Simulation summary

## (11-20)-oriented WZ InAs surface, 6.5-Å-thick slab
DFT (PBE) results
ionization potential: 5.21 eV
experiment: InAs (F-43m): ionisation energy = 5.3 eV (photoemission threshold)

## IrCoCu2Al4 [P4mm, no. 99]
DFT (PBEsol) results
density of states within about 0.4 eV of the Fermi level: 0.309 states/eV per atom
spin polarisation near the Fermi level: 0.73 %
largest spin moment on one atom: 0.469 μB

## PbSnCl6 [C2, no. 5]
PET-OMAD-S+D3(BJ) (machine-learned potential) results
volume: 29.4 Å³ per atom

## (0 1 0)-oriented MnFeB2 surface [Pmc21, no. 26], 12.1-Å-thick slab
DFT (PBEsol) results
density of states within about 0.2 eV of the Fermi level: 0.621 states/eV per atom
spin polarisation near the Fermi level: -23.31 %
largest spin moment on one atom: 1.996 μB

## ScSb3Se4Te2 [Cm, no. 8]
PBE+D3(BJ) results
lattice constant a: 7.009 Å
lattice constant b: 4.046 Å
lattice constant c: 19.27 Å

## (0 1 0)-oriented TiPtSi surface [Pnma, no. 62], 9.4-Å-thick slab
DFT (PBEsol) results
theoretical band gap: 0.00 eV

## w-InN, Ge_In, site fraction 1/18
DFT (PBE) results
remark: doubtful: it includes the strain energy of another functional's geometry
substitution energy: -0.19 eV

## lautite (CuAsS) [Pnma, no. 62], (1 0 0) surface plane, 11.4-Å-thick slab
DFT (PBEsol) results
remark: doubtful: it includes the strain energy of another functional's geometry
surface energy: 0.54 J/m²